Q: What does r2SCAN meta-GGA give for Na4CuCl5 in P3m1, #156?
A: The magnetic moment per atom is 0.0 Bohr magnetons per atom.

Q: What does r2SCAN+rVV10 give for La3ScS in P4/nmm, #129?
A: The cell volume per atom is 31 Å³/atom.

Task: estimate the HSE06 hybrid DFT result for B3AsP2 in P3m1, #156.
Answer: theoretical E_gap 1.5 eV

Task: estimate the r2SCAN meta-GGA result for RbBi3O5 in P21/c, #14.
Answer: mean surface energy of the equilibrium morphology 0.33 J m⁻², proportion of the equilibrium particle surface occupied by the dominant facet type 41 %, particle flatness (Wulff model) 1.15, Wulff shape elongation 1.47, Wulff shape sphericity Ψ 0.88 and formation energy ΔEf for a 5 nm crystallite -1.322 eV per atom

Q: What does r2SCAN meta-GGA give for Ca2CdO3 in C2/m?
A: The magnetic moment per atom is 0.0 Bohr magnetons per atom.

Task: estimate the the study of a defect (r2SCAN+rVV10, against HSE06's band edges) result for a germanium-on-arsenic substitution in RbCaAs in P4/nmm, #129.
Answer: formation energy of the defect with the Fermi level at mid-gap, under growth conditions that favour it 0.99 eV, acceptor-related photoluminescence band maximum ħω_max 1.03 eV and classical capture barrier height in the configuration coordinate diagram 0.91 eV

Q: What does the study of a defect (r2SCAN, against HSE06's band edges) give for a hydrogen interstitial in Cu3Hg3Be3Al2BTe12 in I-4, #82?
A: The formation energy of the defect with the Fermi level at mid-gap, under growth conditions that favour it is 0.32 eV.

Task: estimate the r2SCAN meta-GGA result for SrCa3CdO5 in Immm, #71.
Answer: bulk modulus 95 GPa

Q: What does r2SCAN meta-GGA give for MnSiTe3 in Cc, #9?
A: The formation enthalpy is -0.2 eV per atom.

Task: estimate the r2SCAN meta-GGA result for the KLa3S2F6(110) surface in P4mm, #99.
Answer: surface energy 0.6 J m⁻²

Task: estimate the r2SCAN meta-GGA result for a hydrogen interstitial in ScZr2NbN4 in I-4m2, #119.
Answer: H binding energy (one added atom) -1.64 eV, volume change on inserting one H atom 3.0 Å³ and change in total magnetic moment of the cell on adding one H atom 0.00 μ_B

Q: What does r2SCAN meta-GGA give for the (001) surface of Sc2ZrS4 in I4/mmm?
A: The surface energy is 0.7 J m⁻².